First-principles data

Calculations on the (110) face of ordered AlSb0.25As0.75 [P-43m, #215] (Al2SbAs termination above Al2As2, from the bulk band edges) with hybrid DFT (HSE06) yield an electron affinity of 4.26 eV.